DFT results

(CH3)2NNH2 adsorbed on Ru(0001) precovered with 9.8 NH per nm², 1.02 nm² cell
functional: rev-vdW-DF2
remark: this method missed its lab check on clean surfaces
adsorption energy E_ads (negative = bound): -0.65 eV

acetylacetone (enol) adsorbed on hydroxylated MgO(111), with 13.1 bridging OH per nm², undissociated, 1.09 molecules/nm²
functional: RPBE-D3//r2SCAN+rVV10
remark: not checked against measurements; at best metastable, as a reacted form is lower in r2SCAN+rVV10
adsorption energy (negative if bound): -0.72 eV

ZnEt2 adsorbed on GaN(0001), with three Cl for every four top Ga atoms, undissociated, 0.95 molecules/nm²
functional: RPBE-D3//r2SCAN+rVV10
remark: not checked against measurements; the slab has an unscreened polarization field
adsorption energy (negative if bound): -0.41 eV

ZrCl4 on α-quartz SiO2(10-10) bearing 7.6 vicinal silanols per nm², undissociated, 0.76 molecules/nm²
functional: rev-vdW-DF2//r2SCAN+rVV10
remark: the same calculation in r2SCAN+rVV10 missed its lab check
adsorption energy (negative if bound): -0.80 eV

O3 adsorbed on Ir(111) precovered with 2.5 Me-amd per nm², 1.61 nm² cell, Me-amd: N,N'-dimethylacetamidinate
functional: rev-vdW-DF2
remark: this method missed its lab check on clean surfaces; includes a transfer of charge that depends on the cell, and is probably overstated; an adsorbed state may be short-lived; only a state on top of the layer, and a chemisorbed one may have been missed; it may split as it lands
adsorption energy E_ads (negative = bound): -1.20 eV

Si2H6 adsorbed at Ni/Si-terminated NiSi(111) with 0.6 nm⁻² of pre-adsorbed iPr-dad, 1.54 nm² cell, iPr-dad: 1,4-diisopropyl-1,4-diazabutadiene
functional: optB88-vdW//rev-vdW-DF2
remark: the same calculation in rev-vdW-DF2 missed its lab check on clean surfaces; an adsorbed state may be short-lived
adsorption energy E_ads (negative = bound): -0.38 eV

trisilylamine adsorbed on chlorinated rutile TiO2(110), with 2.6 terminal Cl and 2.6 bridging Cl per nm², undissociated, 0.87 molecules/nm²
functional: RPBE-D3//r2SCAN+rVV10
remark: not checked against measurements; depends on the slab's thickness; at best metastable, as a reacted form is lower in r2SCAN+rVV10
adsorption energy (negative if bound): -0.84 eV

adsorbed N(CH3)3 on the Al/Cu-terminated (001) facet of the η2 phase of CuAl (lattice parameters a > c > b)
functional: rev-vdW-DF2
remark: this method missed its lab check
adsorption energy E_ads (negative = bound): -1.25 eV
ΔE_form with CH4, NH3 and H2 gases as the energy reference: 1.38 eV

Ru(EtCp)2 adsorbed on hydroxylated monoclinic HfO2(-111), with 2.3 terminal OH, 2.3 bridging OH and 2.3 H2O per nm², undissociated, 0.76 molecules/nm²
functional: HSE06-D3//r2SCAN+rVV10
remark: not checked against measurements
adsorption energy (negative if bound): -1.02 eV

O2 adsorbed on a β-Si3N4(10-10) surface terminated with 4.5 NH2 nm⁻² and 4.5 NH nm⁻², undissociated, 0.76 molecules/nm²
functional: rev-vdW-DF2//r2SCAN+rVV10
remark: not checked against measurements; at best metastable, as a reacted form is lower in r2SCAN+rVV10
adsorption energy (negative if bound): -0.14 eV

Co(CO)3(NO) adsorbed on Al/Co-terminated CoAl(110) precovered with 4.4 H per nm², 0.91 nm² cell
functional: optB88-vdW//rev-vdW-DF2
remark: the same calculation in rev-vdW-DF2 missed its lab check on clean surfaces
adsorption energy E_ads (negative = bound): -2.91 eV

Ni(dmap)2 adsorbed on Al/Ni-terminated NiAl(110) precovered with 1.2 dmap per nm², 1.64 nm² cell, dmap: 1-dimethylamino-2-propoxide
functional: r2SCAN+rVV10//rev-vdW-DF2
remark: the same calculation in rev-vdW-DF2 missed its lab check on clean surfaces; the layer has a lower arrangement that the search missed; the search may have missed a lower arrangement of the layer
adsorption energy E_ads (negative = bound): -1.95 eV
ΔΔE_ads vs. clean surface (positive = weaker binding): 0.54 eV

HCl adsorbed on Si-terminated IrSi(011) (axes b < a < c) precovered with 5.1 OH per nm², supercell area of 1.57 nm²
functional: optB88-vdW//rev-vdW-DF2
remark: the same calculation in rev-vdW-DF2 missed its lab check on clean surfaces
adsorption energy E_ads (negative = bound): -0.49 eV
ΔΔE_ads vs. clean surface (positive = weaker binding): -0.12 eV

SiHCl3 on Si-terminated NbSi2(10-12) with 3.9 preadsorbed CH3O per nm², supercell area of 1.53 nm²
functional: rev-vdW-DF2
remark: this method missed its lab check on clean surfaces; it may split as it lands
adsorption energy E_ads (negative = bound): -0.54 eV

substrate-free MoS2 monolayer with sulfur vacancies on 1/16 of its top-face S sites and adsorbed WCl5, undissociated, 0.72 molecules/nm²
functional: rev-vdW-DF2//r2SCAN+rVV10
remark: not checked against measurements; at best metastable, as a reacted form is lower in r2SCAN+rVV10
adsorption energy (negative if bound): -0.55 eV

CH4 adsorbed on hydroxylated monoclinic ZrO2(001), with 7.5 bridging OH per nm², coverage 0.93 per nm², intact
functional: HSE06-D3//r2SCAN+rVV10
remark: not checked against measurements
adsorption energy (negative if bound): -0.25 eV

N2H4 on CO-precovered Mo(321) (9.0 CO/nm²), supercell area of 1.11 nm²
functional: r2SCAN+rVV10//rev-vdW-DF2
remark: the same calculation in rev-vdW-DF2 missed its lab check on clean surfaces; the layer rearranges into a lower form than its reference; the layer has a lower arrangement that the search missed; the search may have missed a lower arrangement of the layer
adsorption energy E_ads (negative = bound): -2.50 eV

CO on Rh(111) with 11.9 preadsorbed O atoms per nm², supercell area of 1.01 nm²
functional: r2SCAN+rVV10//rev-vdW-DF2
remark: the same calculation in rev-vdW-DF2 missed its lab check on clean surfaces; the slab's lower magnetic state isn't used
adsorption energy E_ads (negative = bound): -1.70 eV
ΔΔE_ads vs. clean surface (positive = weaker binding): 0.60 eV

CH4 adsorbed on diamond(111), with one H on each top C atom, coverage 1.14 per nm², intact
functional: rev-vdW-DF2//r2SCAN+rVV10
remark: not checked against measurements
adsorption energy (negative if bound): -0.10 eV

adsorbed cyclo[CH2CH2CH2CH2CHCH] on tetragonal MoSi2(110) with Mo/Si termination
functional: RPBE//rev-vdW-DF2
remark: the same calculation in rev-vdW-DF2 missed its lab check
adsorption energy E_ads (negative = bound): 0.01 eV
ΔE_form (ref. CH4(g) and H2(g)): 6.03 eV

MoO2Cl2 on AlN(10-10) where each outermost Al holds one OH and each outermost N holds one H, undissociated, 1.08 molecules/nm²
functional: RPBE-D3//r2SCAN+rVV10
remark: not checked against measurements; the surface is metastable, as it has a lower form
adsorption energy (negative if bound): -1.26 eV

SiH3(NiPr2) on hydroxylated bixbyite In2O3(111) with 3.4 bridging OH per nm², undissociated, 0.56 molecules/nm²
functional: HSE06-D3//r2SCAN+rVV10
remark: not checked against measurements; at best metastable, as a reacted form is lower in r2SCAN+rVV10; a bond of the surface opens
adsorption energy (negative if bound): -1.26 eV

H2 adsorbed on the Cl-precovered (8.6 nm⁻²), Al/Sc-terminated Al3Sc(111) surface, supercell area of 1.16 nm²
functional: RPBE//rev-vdW-DF2
remark: the same calculation in rev-vdW-DF2 missed its lab check on clean surfaces
adsorption energy E_ads (negative = bound): 0.02 eV

OH adsorbate on the clean (100) surface of nickel, undissociated, 1.04 molecules/nm²
functional: vdW-DF2
remark: the same calculation in r2SCAN+rVV10 missed its lab check
adsorption energy (negative if bound): -3.22 eV

acetic acid adsorbed on bare α-Al2O3(1-102), undissociated, 0.82 molecules/nm²
functional: rev-vdW-DF2//r2SCAN+rVV10
remark: at best metastable, as a reacted form is lower in r2SCAN+rVV10
adsorption energy (negative if bound): -1.79 eV

Al(N(CH3)2)2(MeCp) adsorbed on Al-terminated D023-ZrAl3(110)
functional: optB88-vdW//rev-vdW-DF2
remark: the same calculation in rev-vdW-DF2 missed its lab check
adsorption energy E_ads (negative = bound): -3.12 eV
ΔE_form (ref. Al(s), CH4(g), NH3(g), H2(g)): 6.28 eV

AlH2(Me-amd) adsorbed on Al/Ru-terminated RuAl(110), Me-amd: N,N'-dimethylacetamidinate
functional: RPBE//rev-vdW-DF2
remark: the same calculation in rev-vdW-DF2 missed its lab check
adsorption energy E_ads (negative = bound): -3.06 eV
ΔE_form (ref. Al(s), CH4(g), NH3(g), H2(g)): 1.92 eV

NH2 adsorption on TiN(111) carrying a complete F overlayer in the positions of the next N plane, undissociated, 1.08 molecules/nm²
functional: vdW-DF2
remark: not checked against measurements; an idealized termination; a bond of the surface opens
adsorption energy (negative if bound): -1.61 eV

AlH3(N(CH3)3) adsorbed on Al-terminated γ-TiAl(110) precovered with 7.3 Br per nm², supercell area of 1.37 nm²
functional: RPBE//rev-vdW-DF2
remark: the same calculation in rev-vdW-DF2 missed its lab check on clean surfaces; the surface itself rearranges; the layer rearranges into a lower form than its reference; an adsorbed state may be short-lived; it may split as it lands; the layer has a lower arrangement that the search missed; may include a further rebuilding of the surface
adsorption energy E_ads (negative = bound): -0.79 eV
ΔΔE_ads vs. clean surface (positive = weaker binding): 0.24 eV

CH2CNCCH adsorbed on Co/Si-terminated CoSi2(110)
functional: optB88-vdW//rev-vdW-DF2
remark: the same calculation in rev-vdW-DF2 missed its lab check
adsorption energy E_ads (negative = bound): -3.96 eV
ΔE_form with CH4, NH3 and H2 gases as the energy reference: 5.28 eV

N(CH3)3 surface species on a Ni2Al3(10-11) slab with aluminum termination
functional: optB88-vdW//rev-vdW-DF2
remark: the same calculation in rev-vdW-DF2 missed its lab check
adsorption energy E_ads (negative = bound): -1.15 eV
ΔE_form with CH4, NH3 and H2 gases as the energy reference: 1.46 eV

SiHI3 on Si-precovered (15.3 nm⁻²) Ni-terminated δ-Ni2Si(100), b<a<c, supercell area of 1.05 nm²
functional: optB88-vdW//rev-vdW-DF2
remark: the same calculation in rev-vdW-DF2 missed its lab check on clean surfaces
adsorption energy E_ads (negative = bound): -0.91 eV